Calculated properties

- amorphous SiO2 with 4.1 OH per nm², reaction O-H* + O-Mo(NtBu)2(NMe2)* → (O)2Mo(NtBu)2* + HNMe2 (later ligand exchange; following O-H* + Mo(NtBu)2(NMe2)2 → O-Mo(NtBu)2(NMe2)* + HNMe2; the grafted Mo is bonded to one O of the surface), 1.45 nm² cell: ωB97M-V//r²SCAN+rVV10 (remark: r2SCAN+rVV10 missed its lab check on barriers; may be largely strain; one patch of a glass that a learned potential made) activation barrier 0.60 eV, reverse barrier (from the adsorbed products) 0.71 eV, overall barrier (largest rise from any state to a later one, desorption included) 0.77 eV
- Si(100)-(2×1), with one OH and one H on each dimer, and every OH on the same side of the row, reaction O-H* + GaMe3 → O-GaMe2* + CH4 (first ligand exchange), 1.18 nm² cell: ωB97M-V//r²SCAN+rVV10 with a CCSD(T) cluster correction (remark: r2SCAN+rVV10 missed its lab check on barriers) activation barrier (from the adsorbed state) 1.09 eV, transition-state energy (relative to the separated reactants) 0.14 eV, reverse barrier (from the adsorbed products) 1.72 eV